First-principles data

Calculations on ThOs4As10P2 [No. 12] with PBEsol yield a volume of 17.7 A^3/atom.
With HSE06, we obtain for LiAl2PN4 [No. 31] a calculated energy band gap of 5.83 eV.